{"compound": "Fe2Co2PtNi (10-10) surface", "space_group": "P-3m1", "system": "film thickness 14.0 Å", "method": "DFT-r2SCAN", "mean NN distance [angstrom]": 2.406, "slab thickness d between the centres of the outermost atoms [angstrom]": 12.76, "minimum distance between any two atoms [angstrom]": 2.285}
{"compound": "ScTiAg4 (1 0 1) surface", "space_group": "P4/mmm", "system": "film thickness 12.8 Å", "method": "DFT-r2SCAN", "mean NN distance [angstrom]": 2.823, "slab thickness d between the centres of the outermost atoms [angstrom]": 11.77, "minimum distance between any two atoms [angstrom]": 2.800}
{"compound": "Ta3Cr (1 1 0) surface", "space_group": "P4/mmm", "system": "film thickness 6.7 Å", "method": "DFT-r2SCAN", "mean NN distance [angstrom]": 2.668, "slab thickness d between the centres of the outermost atoms [angstrom]": 4.420, "minimum distance between any two atoms [angstrom]": 2.589}
{"compound": "Cs2SnCl4Br2 (1 0 0) surface", "space_group": "I4/mmm", "system": "film thickness 3.8 Å", "method": "DFT-HSE06", "mean NN distance [angstrom]": 2.729, "slab thickness d between the centres of the outermost atoms [angstrom]": 3.438, "minimum distance between any two atoms [angstrom]": 2.461}
{"compound": "Sn2Ge3SeTe4 (11-20) surface", "space_group": "R3m", "system": "film thickness 4.3 Å", "method": "DFT-HSE06", "mean NN distance [angstrom]": 2.763, "slab thickness d between the centres of the outermost atoms [angstrom]": 2.250, "minimum distance between any two atoms [angstrom]": 2.720}
{"compound": "Mo", "system": "(001) film, ca. 8 Å thick, outermost molybdenum exchanged for niobium", "method": "DFT-PBEsol", "mean NN distance [angstrom]": 2.519, "vertical distance between the top and bottom atoms [angstrom]": 7.338, "first-neighbor distance from a substitutional site to the film's host atoms [angstrom]": 2.417}
{"compound": "V3Ru4Ni (1 0 0) surface", "space_group": "I4/mmm", "system": "film thickness 4.2 Å", "method": "DFT-r2SCAN", "mean NN distance [angstrom]": 2.400, "slab thickness d between the centres of the outermost atoms [angstrom]": 2.365, "minimum distance between any two atoms [angstrom]": 2.366}
{"compound": "SnGe3S2Se2 (11-20) surface", "space_group": "R3m", "system": "film thickness 9.8 Å", "method": "DFT-PBEsol", "mean NN distance [angstrom]": 2.479, "slab thickness d between the centres of the outermost atoms [angstrom]": 7.976, "minimum distance between any two atoms [angstrom]": 2.276}
{"compound": "RhAg8 (0 0 1) surface", "space_group": "I4/mmm", "system": "film thickness 6.1 Å", "method": "DFT-r2SCAN", "mean NN distance [angstrom]": 2.812, "slab thickness d between the centres of the outermost atoms [angstrom]": 4.136, "minimum distance between any two atoms [angstrom]": 2.803}
{"compound": "Np2Pd2In (1 0 0) surface", "space_group": "P4/mbm", "system": "film thickness 3.8 Å", "method": "DFT-PBEsol", "remark": "not the ground state", "mean NN distance [angstrom]": 2.749, "slab thickness d between the centres of the outermost atoms [angstrom]": 2.275, "minimum distance between any two atoms [angstrom]": 2.718}
{"compound": "Co2PdNi2", "system": "(10-11) film, ~9 Å thick, indexed on the ordered crystal's axes, outermost Pd replaced by Cu", "method": "DFT-PBEsol", "mean NN distance [angstrom]": 2.396, "vertical distance between the top and bottom atoms [angstrom]": 7.562, "first-neighbor distance from a substitutional site to the film's host atoms [angstrom]": 2.457}
{"compound": "ScHfP2", "space_group": "R-3m", "system": "(10-10) surface, 6.4 Å film", "method": "DFT-r2SCAN", "mean NN distance [angstrom]": 2.481, "slab thickness d between the centres of the outermost atoms [angstrom]": 5.486, "minimum distance between any two atoms [angstrom]": 2.411}
{"compound": "PtCuAl4 (1 0 0) surface", "space_group": "C2/m", "system": "film thickness 13.4 Å", "method": "DFT-r2SCAN", "mean NN distance [angstrom]": 2.480, "slab thickness d between the centres of the outermost atoms [angstrom]": 11.34, "minimum distance between any two atoms [angstrom]": 2.431}
{"compound": "MnIr2Co (1 0 0) surface", "space_group": "I-4m2", "system": "film thickness 3.6 Å", "method": "DFT-PBEsol", "mean NN distance [angstrom]": 2.487, "slab thickness d between the centres of the outermost atoms [angstrom]": 2.534, "minimum distance between any two atoms [angstrom]": 2.465}
{"compound": "Sc4SiTe3 (1 0 0) surface", "space_group": "I4/mmm", "system": "film thickness 5.7 Å", "method": "DFT-r2SCAN", "mean NN distance [angstrom]": 2.772, "slab thickness d between the centres of the outermost atoms [angstrom]": 3.676, "minimum distance between any two atoms [angstrom]": 2.585}
{"compound": "Sr2PdZn (11-20) surface", "space_group": "R3m", "system": "film thickness 6.6 Å", "method": "DFT-r2SCAN", "mean NN distance [angstrom]": 2.822, "slab thickness d between the centres of the outermost atoms [angstrom]": 4.418, "minimum distance between any two atoms [angstrom]": 2.450}
{"compound": "SrRuRhP2 (1 0 0) surface", "space_group": "I-4m2", "system": "film thickness 5.9 Å", "method": "DFT-r2SCAN", "mean NN distance [angstrom]": 2.472, "slab thickness d between the centres of the outermost atoms [angstrom]": 4.130, "minimum distance between any two atoms [angstrom]": 2.244}
{"compound": "Nb8In (1 1 0) surface", "space_group": "I4/mmm", "system": "film thickness 20.8 Å", "method": "DFT-r2SCAN", "mean NN distance [angstrom]": 2.812, "slab thickness d between the centres of the outermost atoms [angstrom]": 18.71, "minimum distance between any two atoms [angstrom]": 2.742}
{"compound": "L12 NbIr3 (3 1 1) surface", "system": "film thickness 5.9 Å", "method": "DFT-r2SCAN", "mean NN distance [angstrom]": 2.629, "slab thickness d between the centres of the outermost atoms [angstrom]": 4.454, "minimum distance between any two atoms [angstrom]": 2.600}
{"compound": "MoAlSb (1 0 0) surface", "space_group": "I4mm", "system": "film thickness 3.4 Å", "method": "DFT-r2SCAN", "mean NN distance [angstrom]": 2.716, "slab thickness d between the centres of the outermost atoms [angstrom]": 2.248, "minimum distance between any two atoms [angstrom]": 2.708}
{"compound": "Ti3VTe8", "space_group": "R-3m", "system": "sheet, 2 ML", "method": "r2SCAN+D3(BJ)", "mean NN distance [angstrom]": 2.750, "vertical distance between the top and bottom atoms [angstrom]": 10.34, "average interlayer spacing [angstrom]": 6.880}
{"compound": "Ge4Se3Te", "space_group": "P2_1/m", "system": "sheet, 2 ML", "method": "r2SCAN+rVV10", "mean NN distance [angstrom]": 2.561, "vertical distance between the top and bottom atoms [angstrom]": 8.270, "average interlayer spacing [angstrom]": 5.507}
{"compound": "GaSb (11-20) surface", "space_group": "R-3m", "system": "film thickness 8.7 Å", "method": "DFT-r2SCAN", "mean NN distance [angstrom]": 2.545, "slab thickness d between the centres of the outermost atoms [angstrom]": 7.120, "minimum distance between any two atoms [angstrom]": 2.462}
{"compound": "Cu5Ge (1 0 0) surface", "space_group": "Cmmm", "system": "film thickness 5.5 Å", "method": "DFT-r2SCAN", "mean NN distance [angstrom]": 2.494, "slab thickness d between the centres of the outermost atoms [angstrom]": 3.928, "minimum distance between any two atoms [angstrom]": 2.477}
{"compound": "B19 VPt (0 0 1) surface", "system": "film thickness 9.5 Å", "method": "DFT-r2SCAN", "mean NN distance [angstrom]": 2.645, "slab thickness d between the centres of the outermost atoms [angstrom]": 7.708, "minimum distance between any two atoms [angstrom]": 2.629}
{"compound": "Hf2TiCrN4 (1 0 0) surface", "space_group": "I-4m2", "system": "film thickness 6.6 Å", "method": "DFT-r2SCAN", "mean NN distance [angstrom]": 2.106, "slab thickness d between the centres of the outermost atoms [angstrom]": 4.681, "minimum distance between any two atoms [angstrom]": 1.980}
{"compound": "PtCu4 (1 1 0) surface", "space_group": "I4/mmm", "system": "film thickness 3.9 Å", "method": "DFT-r2SCAN", "mean NN distance [angstrom]": 2.439, "slab thickness d between the centres of the outermost atoms [angstrom]": 1.968, "minimum distance between any two atoms [angstrom]": 2.396}
{"compound": "CaLaSe2 (0 0 1) surface", "space_group": "I4_1/amd", "system": "film thickness 11.9 Å", "method": "DFT-r2SCAN", "mean NN distance [angstrom]": 2.937, "slab thickness d between the centres of the outermost atoms [angstrom]": 9.324, "minimum distance between any two atoms [angstrom]": 2.823}
{"compound": "Ta4Co5", "system": "(100) film, ~12 Å thick ({110} of the parent cubic lattice), outermost Co replaced by Rh", "method": "DFT-PBEsol", "mean NN distance [angstrom]": 2.502, "vertical distance between the top and bottom atoms [angstrom]": 11.21, "first-neighbor distance from a substitutional site to the film's host atoms [angstrom]": 2.529}
{"compound": "Y2SbTe (11-20) surface", "space_group": "R-3m", "system": "film thickness 4.3 Å", "method": "DFT-r2SCAN", "mean NN distance [angstrom]": 2.953, "slab thickness d between the centres of the outermost atoms [angstrom]": 2.796, "minimum distance between any two atoms [angstrom]": 2.946}
{"compound": "BaTiO3 (0 0 1) surface", "space_group": "C2/c", "system": "film thickness 8.9 Å", "method": "DFT-HSE06", "mean NN distance [angstrom]": 1.941, "slab thickness d between the centres of the outermost atoms [angstrom]": 7.985, "minimum distance between any two atoms [angstrom]": 1.729}
{"compound": "Zr2S3Se", "space_group": "Pmn21", "system": "sheet, 1 layer", "method": "HSE06+D3", "mean NN distance [angstrom]": 2.576, "vertical distance between the top and bottom atoms [angstrom]": 3.043, "lattice parameter along the a axis [angstrom]": 3.695, "length of lattice vector b [angstrom]": 6.397}